First-principles data

Crystal; Case; Theory; Remark; Result
the reaction Al(CH3)2Cl* → Al(CH3)Cl* + CH3* on Al/Ni-terminated NiAl(110) precovered with 12.8 Al per nm²; 0.94 nm² cell; rev-vdW-DF2; -; "Al-C distance in the transition state (breaking bond) 2.71 Å; magnitude of the transition state's imaginary frequency (rigid slab) 93 cm-1; net Bader charge on the adsorbate in the transition state -1.11 e; zero-point correction to the forward barrier -0.01 eV"
the reaction Al(CH3)2I* → Al(CH3)I* + CH3* on Mo(321); -; rev-vdW-DF2; "the saddle is mainly another motion than the bond's breaking; a reactant or product has no intact minimum; further bonds break past the saddle"; "Al-C distance in the transition state (breaking bond) 2.00 Å; magnitude of the transition state's imaginary frequency (rigid slab) 42 cm-1; net Bader charge on the adsorbate in the transition state -0.25 e; zero-point correction to the forward barrier -0.01 eV"
*Al(CH₃)Br → *AlBr + *CH₃ on the Al-terminated (110) facet of Al₃Ta; -; rev-vdW-DF2; the saddle has no imaginary mode on a rigid slab; "Al-C distance in the transition state (breaking bond) 4.12 Å; net Bader charge on the adsorbate in the transition state -0.98 e; zero-point correction to the forward barrier -0.01 eV"
reaction Al(CH3)(Cp)* → Al(CH3)* + (Cp)* on Al/Ir-terminated IrAl(110); -; rev-vdW-DF2; -; "Al-C distance in the transition state (breaking bond) 2.69 Å; magnitude of the transition state's imaginary frequency (rigid slab) 175 cm-1; net Bader charge on the adsorbate in the transition state 0.71 e; zero-point correction to the forward barrier -0.02 eV"
reaction Al(C2H5)2(dmap)* → Al(C2H5)(dmap)* + C2H5* on Al-terminated θ-CuAl2(001); dmap: 1-dimethylamino-2-propoxide; rev-vdW-DF2; the barrier may be far too high, as the path may not begin at the reactant's lowest pose; "Al-C distance in the transition state (breaking bond) 2.27 Å; magnitude of the transition state's imaginary frequency (rigid slab) 436 cm-1; net Bader charge on the adsorbate in the transition state -0.49 e; zero-point correction to the forward barrier -0.04 eV"
the reaction Al(CH3CH(CH2)CH3)2(acac)* → Al(CH3CH(CH2)CH3)(acac)* + CH3CH(CH2)CH3* on Al/Co-terminated CoAl(110); acac: acetylacetonate; rev-vdW-DF2; "the program warned about an electronic state; an earlier saddle may be higher"; "Al-C distance in the transition state (breaking bond) 2.98 Å; magnitude of the transition state's imaginary frequency (rigid slab) 53 cm-1; net Bader charge on the adsorbate in the transition state -1.39 e; zero-point correction to the forward barrier -0.04 eV"
reaction Al(CH2CHCH2)(N(CH3)2)2* → Al(N(CH3)2)2* + CH2CHCH2* on Al/Rh-terminated RhAl(110); -; rev-vdW-DF2; -; "Al-C distance in the transition state (breaking bond) 2.52 Å; magnitude of the transition state's imaginary frequency (rigid slab) 116 cm-1; net Bader charge on the adsorbate in the transition state -0.32 e; zero-point correction to the forward barrier -0.06 eV"
the reaction Al(C2H5)3I* + ScI2* → Al(C2H5)2I* + Sc(C2H5)I2* on Al/Sc-terminated Al3Sc(111); -; rev-vdW-DF2; "the saddle is only one stage's, and another may be higher; DFT didn't follow the whole path"; "Al-C distance in the transition state (breaking bond) 3.53 Å; C-Sc distance in the transition state (forming bond) 2.23 Å; magnitude of the transition state's imaginary frequency (rigid slab) 37 cm-1; net Bader charge on the adsorbate in the transition state -0.47 e; zero-point correction to the forward barrier -0.04 eV"
reaction Al(CH₃)₃Cl* + RuCl(CO)₃* → Ru(CH₃)Cl(CO)₃* + Al(CH₃)₂Cl* on the Al-terminated RuAl(100) surface; -; rev-vdW-DF2; -; "Al-C distance in the transition state (breaking bond) 3.26 Å; C-Ru distance in the transition state (forming bond) 2.42 Å; magnitude of the transition state's imaginary frequency (rigid slab) 373 cm-1; net Bader charge on the adsorbate in the transition state -2.20 e; zero-point correction to the forward barrier 0.01 eV"
Al(C₂H₅)I₂* → AlI₂* + C₂H₅* on Al-terminated γ-TiAl(110); -; rev-vdW-DF2; the saddle has no imaginary mode on a rigid slab; "Al-C distance in the transition state (breaking bond) 2.53 Å; net Bader charge on the adsorbate in the transition state -1.37 e; zero-point correction to the forward barrier -0.01 eV"
elementary step Al(CH₃CH(CH₂)CH₃)3I* → Al(CH₃CH(CH₂)CH₃)2I* + CH₃CH(CH₂)CH₃* over the Al-terminated (110) surface of Al₃Ti; -; rev-vdW-DF2; -; "Al-C distance in the transition state (breaking bond) 2.10 Å; magnitude of the transition state's imaginary frequency (rigid slab) 11 cm-1; net Bader charge on the adsorbate in the transition state -0.95 e; zero-point correction to the forward barrier -0.04 eV"